DFT results

Q: What does r²SCAN+rVV10 give for the reaction O-H* + HfCp(NMe2)3 → O-Hf(C5H5)(NMe2)2* + HNMe2 (HfCp(NMe2)3 = (cyclopentadienyl)tris(dimethylamido)hafnium) at a full inhibitor layer of trimethoxy(phenyl)silane (bound by SiPh(OMe)3 + H* → SiC8H11O2* + CH4O; 2.5 per nm²), less one molecule per cell, on amorphous HfO2 with 6.7 OH per nm² (1.19 nm² cell) (remark: a surface atom is drawn up, over an unknown barrier; an unconfirmed saddle; one patch of a glass that a learned potential made; the reference layer relaxed to a lower form)?
A: The reacting H-N distance at the transition state is 1.46 angstrom, the reacting Hf-O distance at the transition state is 2.35 angstrom, the reacting O-H distance at the transition state is 1.08 angstrom and the reacting Hf-N distance at the transition state is 2.20 angstrom.